orthorhombic Ba2Pt5Au5 (Pmmm, no. 47), Sr dopant on a Ba site (Sr_Ba) (next to 6 Au and 12 Pt), substitution level 1/4 by r²SCAN => substitution energy -0.03 eV
trigonal Hf6NiTe2 (P31m, no. 157), Se dopant on a Te site (Se_Te), substitution level 1/6 by HSE => substitution energy -0.44 eV
tetragonal LaSn2Sb (P4/mmm, no. 123), Cd dopant on a Sb site (Cd_Sb), substitution level 1/8 by HSE => substitution energy 0.22 eV
TiIrGe (P-6m2), Ga substituting for Ge, 1 in 12 by HSE => substitution energy 0.09 eV
trigonal Ta10Ge7 (P-31m, no. 162), Zn dopant on a Ge site (Zn_Ge) (6-fold site), substitution level 1/14 by r²SCAN => substitution energy 0.68 eV
monoclinic Ga6PAs3Sb2 (C2, no. 5), Si dopant on a Ga site (Si_Ga) (next to 2 As, 1 P and 1 Sb), substitution level 1/24 by r²SCAN (remark: doubtful) => substitution energy 1.33 eV
Nb3Al2C (P4132), Ca substituting for Nb, 1 in 12 by OFR2 (remark: doubtful: it includes the strain energy of another functional's geometry) => substitution energy 2.59 eV
Sn5Te7 (P-3m1), In substituting for Sn (site 2 of 3), 1 in 15 by PET-OMat-S (machine-learned potential) (remark: doubtful: it includes the strain energy of another functional's geometry) => substitution energy -0.10 eV
chalcopyrite cadmium silicon diarsenide (I-42d, no. 122), Be dopant on a Cd site (Be_Cd), substitution level 1/8 by PET-MAD-S 1.6 (machine-learned potential) => substitution energy 0.26 eV
SrBi2O4 (C2/m), Na substituting for Bi (site 2 of 2), 1 in 8 by optPBE-vdW (remark: doubtful: it includes the strain energy of another functional's geometry) => substitution energy 2.46 eV
SrNbIr2Al (I-4m2), Zr substituting for Nb, 1 in 5 by r²SCAN => substitution energy -0.74 eV
rhombohedral InGa6P3As4 (R3m, no. 160), Ge dopant on a Ga site (Ge_Ga) (site 1 of 6), substitution level 1/18 by HSE => substitution energy 1.84 eV
Ag2CuTiS4 (I-42m), Sc substituting for Ti, 1 in 4 by HSE => substitution energy 0.42 eV
orthorhombic IrCo4Cu3Al8 (Pmm2, no. 25), Li dopant on a Cu site (Li_Cu) (next to 8 Al, 5 Cu and 1 Ir), substitution level 1/6 by HSE (remark: doubtful) => substitution energy 0.04 eV
C15 ZrCo2 (Fd-3m, no. 227), La dopant on a Zr site (La_Zr), substitution level 1/8 by r²SCAN+rVV10 => substitution energy 1.49 eV
orthorhombic MgSc4In3 (Pmma, no. 51), Ta dopant on a Sc site (Ta_Sc) (site 2 of 2), substitution level 1/16 by PET-MAD-S 1.6 (machine-learned potential) => substitution energy 1.75 eV
trigonal YSc2Al3N6 (P-3m1, no. 164), P dopant on a N site (P_N) (next to 6 Al), substitution level 1/24 by GGA-PBEsol => substitution energy 3.58 eV
monoclinic LaPtSn2 (P21/m, no. 11), Zr dopant on a La site (Zr_La) (15-fold site), substitution level 1/8 by vdW-DF-cx (remark: doubtful: it includes the strain energy of another functional's geometry) => substitution energy 1.69 eV
monoclinic Hg3Zn4Te7 (Cm, no. 8), Cd dopant on a Zn site (Cd_Zn) (site 4 of 4), substitution level 1/12 by LDA (remark: doubtful: it includes the strain energy of another functional's geometry) => substitution energy 0.05 eV
orthorhombic InGa4P4As (Imm2, no. 44), Mg dopant on a Ga site (Mg_Ga) (site 3 of 4), substitution level 1/12 by GGA-PBEsol => substitution energy 0.60 eV
kesterite Cu2ZnSnSe4 (I-4), Na substituting for Cu (site 2 of 2), 1 in 10 by r²SCAN+D3(BJ) => substitution energy -1.36 eV
beta-Ti3Au (Pm-3n), Cr substituting for Ti, 1 in 24 by r²SCAN (remark: doubtful: the cells may be in different spin or electronic states, so their differences needn't come from the stated change) => substitution energy 0.40 eV
beta-lutetium disilicate, Ir dopant on a Lu site (Ir_Lu), substitution level 1/6 by r²SCAN+rVV10 => substitution energy 9.88 eV
Ta2GaC MAX phase (P63/mmc), Co substituting for Ta, 1 in 16 by r²SCAN => substitution energy 2.25 eV